First-principles data

rhombohedral KAg<sub>3</sub>Sn<sub>4</sub>Ge<sub>3</sub>Si<sub>3</sub>As<sub>12</sub> (R3) (temperature: 300, bands: hse06, doping: 19) was studied in Boltzmann transport with scattering in proportion to the density of states (r2SCAN's bands fitted to HSE06's, with spin-orbit coupling), where its Seebeck coefficient at 300 K and an electron concentration of 10¹⁹ cm⁻³ (scattering rate proportional to the DOS) equals -118 μV K⁻¹ and its p-type Seebeck coefficient S (10¹⁹ cm⁻³, 300 K, DOS-proportional scattering) equals 318 μV K⁻¹.

AgCu2Pt4B3S10 (P2221) (temperature: 300) was studied in Boltzmann equation in PET-MAD, on a structure that the potential relaxed and DFT didn't, where its κ<sub>C</sub>/(κ<sub>P</sub> + κ<sub>C</sub>) at 300 K (phonon BTE, ML potential) equals 3.74 %, its relative contribution of four-phonon processes to the scattering of heat-carrying modes at 300 K, from the Boltzmann transport equation with a machine-learned potential equals 8.4 %, its MFP below which phonons contribute 50% of κ<sub>lat</sub> at 300 K (ML potential, BTE) equals 102.0 nm, its lattice contribution to the a-axis thermal conductivity at 300 K (MLFF + BTE) equals 10.32 W/mK, its b-axis lattice thermal conductivity at 300 K (machine-learned interatomic potential, phonon BTE) equals 4.26 W/mK and its lattice thermal conductivity along [001] at 300 K obtained by solving the BTE with MLIP force constants equals 10.85 W/mK.

cubic CrB<sub>4</sub>O<sub>6</sub>N (F-43m) was studied in r2SCAN+U, where its enthalpy of formation equals -2.39 eV per atom.

monoclinic Cs<sub>2</sub>HgCd<sub>2</sub>Te<sub>3</sub>S (C2) (temperature: 300) was studied in r2SCAN, where its lattice thermal conductivity along the c axis at 300 K (BTE, r2SCAN) equals 0.21 W/mK.

Within r2SCAN+rVV10, tetragonal Ba<sub>4</sub>PtP<sub>2</sub> (I-42d) is found to have a net spin moment of 0.00 μB/atom.

Within r2SCAN+rVV10, orthorhombic BeCd<sub>2</sub>ZnAs<sub>8</sub> (C222) is found to have a cell volume per atom of 22.1 Å³/atom.

TiPdPb (I-4c2) was studied in r2SCAN, where its cell volume per atom equals 20.0 Å³/atom.

Within r2SCAN, tetragonal Sr<sub>4</sub>TiMo<sub>3</sub>O<sub>12</sub> (P4/mmm) (wavelength: 633, thickness: 10) is found to have a smallest eigenvalue of the plasma frequency tensor of 0.05 eV, a plasma frequency anisotropy ω<sub>p</sub>,mid/ω<sub>p</sub>,max along the principal axes of 1, a width of the transparency window above the lowest plasmon of 0.27 eV, a R(633 nm) of 67 %, a LSPR quality factor −ε′/ε″ (λ = 633 nm) of 1.45 and a L* colour parameter of 72.

Within r2SCAN, cubic Co<sub>3</sub>Ge (Fm-3m) is found to have a ρ of 9.18 g cm⁻³, a formation energy ΔE<sub>cp</sub> relative to the most competing phases of 37 meV/atom, a cohesive energy E<sub>c</sub> of 4.53 eV per atom and a DOS at the Fermi level of 0.74 per eV per atom.

Within r2SCAN+rVV10, Sc3NaS4 (#166) is found to have a modulus of elasticity in shear of 46 GPa and a Young's modulus E of 115 GPa.

rhombohedral Mn<sub>6</sub>TeO<sub>12</sub> (R-3) (temperature: 300) was studied in HSE06 (remark: without scattering by spins), where its κ<sub>ph</sub> at 300 K along the most thermally conductive direction, from the BTE at the HSE06 level equals 4.95 W/mK, its κ<sub>L</sub>,avg (300 K, isotopically pure, BTE, HSE06) equals 4.18 W/mK, its κ<sub>lat</sub> (a axis, 300 K, HSE06 BTE) equals 4.95 W/mK, its κ<sub>lat</sub> along the b axis at 300 K from the phonon Boltzmann equation in HSE06 equals 4.95 W/mK and its HSE06 lattice thermal conductivity κ<sub>lat</sub> in the c direction at 300 K from the phonon Boltzmann equation equals 2.61 W/mK.

rhombohedral dicalcium nitride (Ca<sub>2</sub>N) (R-3m) (spin-orbit: if heavy) was studied in phonons alone in r2SCAN, at 300 K, where its r2SCAN electron-phonon resistivity at 300 K, SOC-corrected where applicable equals 9.75 μΩ·cm and its conduction-electron mean free path at 300 K calculated with r2SCAN plus any correction for spin-orbit interaction equals 34.4 nm.